{"formula": "Te2Se", "sg": "R3m, No. 160", "case": "atomically thin sheet, 4-layer slab", "xc": "rVV10", "remark": "doubtful", "electron work function [eV]": 5.8}